* PbSn₂GeTe₄ (Cm, #8): r2SCAN+rVV10 lattice thermal conductivity in its best direction at 300 K by the Boltzmann equation in r2SCAN 1.01 W/(m K)
* NaTaO₂ (P-6m2, #187): r2SCAN density 8.98 g/cm³, cohesive energy 6.10 eV/atom
* Mg₂BeSi₃P₆ (I-42d, #122): GW (G₀W₀@r2SCAN) calculated band gap 2.26 eV
* LaYTe₄S₂ (Amm2, #38): r2SCAN+rVV10 magnetic moment 0.00 μB per atom